Calculations on Sn2Ge3SiC2 [Pm] with PET-OMat-S (machine-learned potential) yield a Debye temperature from elastic constants of 264.3 K.